Calculated properties

compound; symmetry; case; theory; average bond length from Na to its 6 closest atoms [Å]; average bond length from Ag to its 6 closest atoms [Å]
Zr₂Cu₂AgNaS₆; C2/m; SL with (m, n) = (2, 2); r²SCAN; 2.949; 2.916